Simulation summary

[DFT-r2SCAN] CaCuPtSi2 in I-4m2: volume = 16.7 Å^3/atom